Formula	Space group	Method	Result	lab value
C6H7CdI2NO	P-1	r2SCAN+rVV10	conduction-band density-of-states effective mass 4.6 m0; effective density of states in the conduction band at 300 K 2.4e+20 cm⁻³; spacing of the two lowest CBs 0.14 eV; hole effective mass 2.1 m0; density of states effective mass of holes 4.5 m0; Nv at 300 K 2.4e+20 cm⁻³	-
Zr4InSi	P4/mcc	r2SCAN	C11 170 GPa; C12 80.7 GPa; C13 77.3 GPa; C33 209 GPa; C44 87.8 GPa; C66 67.3 GPa	-
Rb2CrTe3O12	R-3m	r2SCAN	distance to the convex hull 0.0 meV atom⁻¹; atomization energy per atom 4.03 eV per atom; density 5.22 g/cc; heat of formation with spin-orbit effects included -1.469 eV per atom	-
stannite Cu2HgGeTe4	I-42m	r2SCAN+rVV10	absorption cross section per unit volume of a small sphere in water from 400 to 700 nm 9.6 μm²/μm³; absorption cross section per unit volume of a small sphere in water from 700 to 1350 nm 4.8 μm²/μm³	-
K2Cd3Cl8	C2/m	r2SCAN+rVV10	E_form -1.7 eV per atom	-
ordered Ba0.5Sr0.5Te	P4/mmm	r2SCAN shifted to the HSE06 gap with spin–orbit coupling	calculated E_onset − Eg 0.45 eV; direct absorption edge (α = 10 μm⁻¹) 3.08 eV; linear absorption coefficient (direct transitions, 589 nm) 0.054 per μm; ideal PCE at 0.5 μm absorber thickness (direct transitions only) 11.3 %	-
Pd7InSb2	I4/mmm	r2SCAN	modulus of rigidity (G) 42.3 GPa; elastic modulus 115 GPa; Poisson's ratio 0.36; density 10.2 g/cc; B 141 GPa; A^U 1.3	-
Tl2(SH)Cl	P2_1/m	r2SCAN+rVV10 shifted to the HSE06 gap	refractive index n (λ → ∞) 2.41; high-frequency dielectric constant 5.79; refractive index n (λ = 589 nm) 2.62; long-wavelength refractive-index anisotropy 0.199; birefringence (λ = 589 nm) 0.320; direct absorption edge (α = 1 μm⁻¹) 2.47 eV	-
Sc2NiGe	P21/m	r2SCAN	shortest Ni–Ge bond length 2.52 Å; shortest Sc–Ni bond length 2.67 Å	-
Mg3Pd2Cu	Cmmm	r2SCAN	Cu quadrupolar coupling constant CQ (absolute value) 3.93 MHz; maximum copper nuclear quadrupole resonance (NQR) frequency 1.99 MHz	-
cubic perovskite RbHgF3	-	HSE06	calculated min. direct gap 5.16 eV; calculated band gap with SOC 2.21 eV; calculated spin-orbit-corrected direct band-gap energy 5.13 eV	-
Ti7Te12	P-1	r2SCAN+rVV10	net magnetic moment μ 0.0 μ_B/atom	-
MnRh5Zn2	I4/mmm	r2SCAN	ωp 3.15 eV; √⟨v_F²⟩ 2.47 ×10⁵ m/s; ρλ 13.8 ×10⁻¹⁶ Ω m²; minimum plasma energy ħω_p 3.00 eV; ωp,max 3.22 eV; ρλ product along the best axis 13.4 ×10⁻¹⁶ Ω m²	-
gamma-Ag2WO4	Fd-3m	r2SCAN	distance to the convex hull 16 meV atom⁻¹; atomization energy per atom 4.98 eV per atom; density 7.55 g/cc; heat of formation with spin-orbit effects included -1.384 eV per atom	Ag2WO4 (high-temperature, Pnn2): density 7.88 g/cm³; Ag2WO4 (phase not stated): formation enthalpy -221.2 kcal/mol (298 K)
ScTi2NbN4	P2/m	r2SCAN	C44 203 GPa; C55 201 GPa; C66 182 GPa; C15 -36.7 GPa; C25 38.0 GPa; C35 1.8 GPa	-
HfI3	P63/mcm	r2SCAN+rVV10	reflectance at 450 nm 19 %; reflectance at 550 nm 16 %; reflectance at 633 nm 13 %; reflectance at 650 nm 12 %	-
Mg2Pd3Si	R-3m	r2SCAN	volume per atom 16 Å³/atom	-
YNiAl3	Pnma	r2SCAN	average Bader charge of Y 1.49 e; average Bader charge of Ni -3.66 e; average Bader charge of Al 0.72 e	-
Y4Ni3Au	Pmm2	r2SCAN	L* value 80; color coordinate a* -1; CIE b* 3; chroma in the CIE L*a*b* colour space 3	-
TlBi2UO8	Cmmm	r2SCAN	Fermi-level density of states g(EF) in the presence of SOC 0.18 per eV per atom	-
SrCa3Rh	Pm	r2SCAN	volume per atom 35 Å³/atom	-
Rb2LiFeAs2	Ibam	r2SCAN+rVV10	average Bader charge of Rb 0.71 e; average Bader charge of Li 0.86 e; average Bader charge of Fe 0.67 e; average Bader charge of As -1.48 e	-
NZP-type calcium titanium phosphate	-	r2SCAN	C11 126 GPa; C12 3.8 GPa; C13 64.5 GPa; C33 164 GPa; C44 66.0 GPa; C14 -10.8 GPa	-
LaNiPdGe2	I-4m2	r2SCAN	absorption cross section per unit volume of a small sphere in water from 400 to 700 nm 20 μm²/μm³; absorption cross section per unit volume of a small sphere in water from 700 to 1350 nm 9.5 μm²/μm³	-